Simulation summary

Pb2Sn2Se3Te (#99) was studied in PET-OMAD-S (machine-learned potential), where its ΔEf equals -0.4 eV atom⁻¹.
Cd5Al2 (#15) was studied in SCAN (remark: doubtful: it includes the strain energy of another functional's geometry), where its ΔEf equals 0.1 eV atom⁻¹.
Cs3RhF6 (#148) was studied in TM (remark: doubtful: it includes the strain energy of another functional's geometry), where its ΔEf equals -2.5 eV atom⁻¹.
Within PET-MAD-S 1.6+D3(BJ) (machine-learned potential), ScAg2SbS4 (P2/m) is found to have a ΔEf of -0.9 eV atom⁻¹.
VFe (Imma) was studied in r2SCAN (remark: doubtful), where its ΔEf equals 0.0 eV atom⁻¹.
NbCu6Al5 (Cmmm) was studied in PET-MAD-S 1.6 (machine-learned potential) (remark: doubtful: it relaxed to a cell whose proportions differ from the given one's by over 8%), where its ΔEf equals -0.2 eV atom⁻¹.
Within HSE06, Ca6Cd2N (#225) is found to have a ΔEf of -0.4 eV atom⁻¹.
Within PBEsol, K2PuCl6 (#12) is found to have a ΔEf of -1.9 eV atom⁻¹.
TaNb3W2Mo6 (#71) was studied in PBEsol, where its ΔEf equals -0.1 eV atom⁻¹.
Within r²SCAN+D3(BJ), Ti3S4SeTe (#156) is found to have a ΔEf of -1.4 eV atom⁻¹.
InGa2NSb2 (Cm) was studied in r2SCAN, where its ΔEf equals 0.0 eV atom⁻¹.
In3GaSe3S (#160) was studied in rev-vdW-DF2, where its ΔEf equals -0.5 eV atom⁻¹.